First-principles data

[sX-LDA] (10-10)-oriented LiAuH2 surface (R-3m), 9.1-Å-thick slab (remark: doubtful: it includes the strain energy of another functional's geometry): surface energy per unit area = 0.60 J/m2
[HISS] (110)-oriented CaSn2S5 surface (P-1), 7.7-Å-thick slab (remark: doubtful: it includes the strain energy of another functional's geometry): surface energy per unit area = 0.23 J/m2
[MS-B86bl] Ca3AgGa3Sn2 (P-62m), (10-10) surface, 18.8 Å film (remark: doubtful: it includes the strain energy of another functional's geometry): surface energy per unit area = 0.74 J/m2
[HISS] (110)-oriented Heusler ScCu2Ga surface (Fm-3m), 8.6-Å-thick slab (remark: doubtful: it includes the strain energy of another functional's geometry): surface energy per unit area = 1.58 J/m2
[HSE03] (100)-oriented Ta3Ge2 surface (P4/mbm), 10.2-Å-thick slab (remark: doubtful: it includes the strain energy of another functional's geometry): surface energy per unit area = 2.18 J/m2
[DFT-r2SCAN] (110)-oriented TaNbCo surface (Fmmm), 8.5-Å-thick slab: surface energy per unit area = 2.88 J/m2
[r2SCAN+SOC] (110)-oriented BaAg3Sb2 surface (C2/m), 4.4-Å-thick slab (remark: doubtful: it includes the strain energy of another functional's geometry): surface energy per unit area = 0.59 J/m2
[r2SCAN+D3(BJ)-ATM] Ti4Mo (I4/m), (100) surface, 10.7 Å film: surface energy per unit area = 2.69 J/m2
[r2SCAN+rVV10] TlO4Br (Pnma), (001) surface, 11.4 Å film (remark: doubtful: it includes the strain energy of another functional's geometry): surface energy per unit area = 0.22 J/m2
[DFT-PBEsol] (100)-oriented ScZnSn surface (Pnma), 13.3-Å-thick slab: surface energy per unit area = 1.35 J/m2
[DFT-HSE06] (11-20)-oriented TiPo surface (P6_3/mmc), 7.4-Å-thick slab (remark: doubtful: it includes the strain energy of another functional's geometry): surface energy per unit area = 0.42 J/m2
[DFT-r2SCAN] (110)-oriented Sr2MgSn surface (Fm-3m), 17.0-Å-thick slab: surface energy per unit area = 0.53 J/m2